| Compound | System | Functional | Remark | Result |
|---|---|---|---|---|
| thermal ALD of CuAl2 on Al-terminated θ-CuAl2(001) from Cu(hfac)2, then AlI3, then H2 | doses: 10 Pa for 2 s then 100 Pa for 10 s then 100 Pa for 10 s, with 5 s purges, hfac: hexafluoroacetylacetonate | a mean-field microkinetic model on RPBE//rev-vdW-DF2 (worse than guessing on published processes) | this model missed its lab check; the precursor already loosens a ligand as it lands; the model has no sink for the precursor's carbon, so any that stays limits growth; saturation is unsure, as dense layers rebuild the surface; no growth of CuAl2, with solid C favoured; that may be false, as this functional puts deposition too far uphill | net growth per cycle (GPC) of Al at 100 °C 0.00 atoms/nm²; net growth per cycle (GPC) of Cu at 100 °C 0.00 atoms/nm² |
| thermal ALD of TiAl on Al-terminated γ-TiAl(110) from Ti(N(CH3)2)4, then Al(CH3)2Cl, then H2 | doses: 10 Pa for 2 s then 100 Pa for 10 s then 100 Pa for 10 s, with 5 s purges | a mean-field microkinetic model on RPBE//rev-vdW-DF2 (worse than guessing on published processes) | this model missed its lab check; the model has no sink for the precursor's carbon, so any that stays limits growth; saturation is unsure, as dense layers rebuild the surface; no growth of TiAl, with solid C favoured; that may be false, as this functional puts deposition too far uphill | net growth per cycle (GPC) of Al at 300 °C 0.00 atoms/nm²; net growth per cycle (GPC) of Ti at 300 °C 0.00 atoms/nm² |
| Al3Ta deposition on Al-terminated Al3Ta(110) by thermal ALD with alternating exposures to Ta((CH3)3CN)(N(CH3)2)3 (first) and Al(CH3)3 | doses: 10 Pa for 2 s then 100 Pa for 10 s, with 5 s purges | a mean-field microkinetic model on r2SCAN+rVV10//rev-vdW-DF2 (worse than guessing on published processes) | this model missed its lab check; growth from the precursor alone may be false; the model has no sink for the precursor's carbon, so any that stays limits growth; no growth of Al3Ta, with solid AlN favoured; that may be false, as this functional puts deposition too far uphill | net growth per cycle (GPC) of Al at 200 °C 0.00 atoms/nm²; net growth per cycle (GPC) of Ta at 200 °C 0.00 atoms/nm² |
| thermal ALD growth of Al3Ti on the aluminum-terminated (110) surface of Al3Ti by alternating exposures to TiBr4 (first) and Al(CH3CH(CH2)CH3)3 (second) | doses: 10 Pa for 2 s then 100 Pa for 10 s, with 5 s purges | a mean-field microkinetic model on r2SCAN+rVV10//rev-vdW-DF2 (worse than guessing on published processes) | this model missed its lab check; the cycles deposit an excess of the co-reactant's metal, off the film's composition; the amount may depend on the film's assumed reach; the co-reactant alone keeps depositing its own metal | net growth per cycle (GPC) of Al at 300 °C 2200 atoms/nm²; net growth per cycle (GPC) of Ti at 300 °C 0.83 atoms/nm² |
| thermal ALD of CoAl on Al/Co-terminated CoAl(110) from Co(EtCp)2, then AlI3, then H2 | doses: 10 Pa for 2 s then 100 Pa for 10 s then 100 Pa for 10 s, with 5 s purges | a mean-field microkinetic model on optB88-vdW//rev-vdW-DF2 (worse than guessing on published processes) | this model missed its lab check; the model has no sink for the precursor's carbon, so any that stays limits growth; self-limited growth, with solid C favoured | net growth per cycle (GPC) of Al at 400 °C 0.41 atoms/nm²; net growth per cycle (GPC) of Co at 400 °C 0.41 atoms/nm² |
| thermal ALD of IrAl on Al/Ir-terminated IrAl(110) from Ir(acac)(CO)2, then AlH(CH3)2 | doses: 10 Pa for 2 s then 100 Pa for 10 s, with 5 s purges, acac: acetylacetonate | a mean-field microkinetic model on optB88-vdW//rev-vdW-DF2 (worse than guessing on published processes) | this model missed its lab check; growth from the precursor alone may be false; the model has no sink for the precursor's carbon, so any that stays limits growth; no growth of IrAl, with solid C favoured; that may be false, as this functional puts deposition too far uphill; not yet steady | net growth per cycle (GPC) of Al at 100 °C 0.00 atoms/nm²; net growth per cycle (GPC) of Ir at 100 °C 0.0097 atoms/nm² |
| thermal ALD of RuAl on Al-terminated RuAl(100) from Ru(EtCp)2, then AlH(CH3)2 | doses: 10 Pa for 2 s then 100 Pa for 10 s, with 5 s purges | a mean-field microkinetic model on r2SCAN+rVV10//rev-vdW-DF2 (worse than guessing on published processes) | this model missed its lab check; depends on steps whose barriers are unknown; the model has no sink for the precursor's carbon, so any that stays limits growth; no growth of RuAl, with solid C favoured; that may be false, as this functional puts deposition too far uphill; not yet steady | net growth per cycle (GPC) of Al at 100 °C 0.00 atoms/nm²; net growth per cycle (GPC) of Ru at 100 °C 0.00 atoms/nm² |
| thermal ALD of Al3Sc on Al/Sc-terminated Al3Sc(111) from ScCp2Cl, then AlCl3, then H2 | doses: 10 Pa for 2 s then 100 Pa for 10 s then 100 Pa for 10 s, with 5 s purges | a mean-field microkinetic model on rev-vdW-DF2 (worse than guessing on published processes) | this model missed its lab check; the model has no sink for the precursor's carbon, so any that stays limits growth; no growth of Al3Sc, with solid ScCl3 favoured; that may be false, as this functional puts deposition too far uphill | net growth per cycle (GPC) of Al at 100 °C 0.00 atoms/nm²; net growth per cycle (GPC) of Sc at 100 °C 0.00 atoms/nm² |
| thermal ALD of RhAl on Al/Rh-terminated RhAl(110) from RhCp(CO)2, then AlH(CH3)2 | doses: 10 Pa for 2 s then 100 Pa for 10 s, with 5 s purges | a mean-field microkinetic model on r2SCAN+rVV10//rev-vdW-DF2 (worse than guessing on published processes) | this model missed its lab check; the model has no sink for the precursor's carbon, so any that stays limits growth; no growth of RhAl, with solid C favoured; that may be false, as this functional puts deposition too far uphill | net growth per cycle (GPC) of Al at 100 °C 0.00 atoms/nm²; net growth per cycle (GPC) of Rh at 100 °C 0.00 atoms/nm² |
| thermal ALD of NiAl on Al/Ni-terminated NiAl(110) from Ni(CH2CHCH2)Cp, then Al(N(CH3)2)3, then H2 | doses: 10 Pa for 2 s then 100 Pa for 10 s then 100 Pa for 10 s, with 5 s purges | a mean-field microkinetic model on optB88-vdW//rev-vdW-DF2 (worse than guessing on published processes) | this model missed its lab check; the model has no sink for the precursor's carbon, so any that stays limits growth; the cycles deposit an excess of the co-reactant's metal, with solid AlN favoured; the co-reactant alone keeps depositing its own metal | net growth per cycle (GPC) of Al at 200 °C 2.0 atoms/nm²; net growth per cycle (GPC) of Ni at 200 °C 0.14 atoms/nm² |